Task: estimate the ωB97M-V//ωB97X-D3(BJ) result for gaseous W(NH3) (name: amminetungsten).
Answer: proportion of W 6s character in the extra electron's orbital at the fragmented anion geometry 89 %, excess-electron MO character beyond the occupied free-atom AO shells in the dissociated anion 9 % and square root of the mean-square radius of the fragmented anion's excess-electron orbital 2.5 angstrom